LaCu2Sb2O4Se2 (space group I4/mmm) / r2SCAN+rVV10 / Se 4p electron count per atom (filled states): 4.8 / occupied Se 4p band center relative to the Fermi level: -3.26 eV
La2Pt4AgGe3 (space group P-4m2) / DFT (r2SCAN) / Ag 4d electron count per atom (filled states): 9.8 / occupied Ag 4d band center relative to the Fermi level: -5.05 eV / Ge 4s electron count per atom (filled states): 1.4 / occupied Ge 4s band center relative to the Fermi level: -9.15 eV / Ge 4p electron count per atom (filled states): 2.9 / occupied Ge 4p band center relative to the Fermi level: -3.68 eV
YMg2Co (space group P-1) / DFT (r2SCAN) / Y 4d electron count per atom (filled states): 2.5 / occupied Y 4d band center relative to the Fermi level: -1.74 eV / Co 3d electron count per atom (filled states): 8.0 / occupied Co 3d band center relative to the Fermi level: -1.84 eV
Sr2Ca2Ni3C5 (space group C2/m) / DFT (r2SCAN) / Ni 3d electron count per atom (filled states): 8.8 / occupied Ni 3d band center relative to the Fermi level: -2.12 eV / C 2p electron count per atom (filled states): 3.5 / occupied C 2p band center relative to the Fermi level: -4.86 eV
Pd3GeSe (space group Pmc21) / DFT (r2SCAN) / Pd 4d electron count per atom (filled states): 9.2 / occupied Pd 4d band center relative to the Fermi level: -3.48 eV / Ge 4s electron count per atom (filled states): 1.5 / occupied Ge 4s band center relative to the Fermi level: -9.27 eV / Ge 4p electron count per atom (filled states): 2.5 / occupied Ge 4p band center relative to the Fermi level: -4.29 eV
La2Cu2Ga3 (space group Cmcm) / DFT (r2SCAN) / Ga 4s electron count per atom (filled states): 1.1 / occupied Ga 4s band center relative to the Fermi level: -6.22 eV / Ga 4p electron count per atom (filled states): 2.3 / occupied Ga 4p band center relative to the Fermi level: -2.06 eV
Ba2Ag3AuBi4 (space group P-4m2) / r2SCAN+rVV10 / Bi 6s electron count per atom (filled states): 1.9 / occupied Bi 6s band center relative to the Fermi level: -11.04 eV / Bi 6p electron count per atom (filled states): 4.0 / occupied Bi 6p band center relative to the Fermi level: -2.64 eV
MnNiRuGe (space group F-43m) / DFT (r2SCAN) / Mn 3d electron count per atom (filled states): 5.6 / occupied Mn 3d band center relative to the Fermi level: -3.06 eV / Ni 3d electron count per atom (filled states): 8.8 / occupied Ni 3d band center relative to the Fermi level: -2.91 eV / Ru 4d electron count per atom (filled states): 7.6 / occupied Ru 4d band center relative to the Fermi level: -2.99 eV